AgCrTiS4 (space group No. 74); PBEsol; cell volume per atom 18 A^3/atom
CoAl (space group No. 123), germanium atom occupying an aluminum lattice site (Ge_Al), 1-in-16 doping, with -0.5% equibiaxial strain parallel to (001); PET-OMat-S (machine-learned potential); substitutional energy 0.9 eV